Simulation summary

| Formula | Space group | Theory | Resistivity × MFP, worst axis [×10⁻¹⁶ Ω m²] |
|---|---|---|---|
| La6BiTe5 | No. 12 | r2SCAN+rVV10 | 19.1 |
| WNi9In2 | No. 123 | r²SCAN | 69.4 |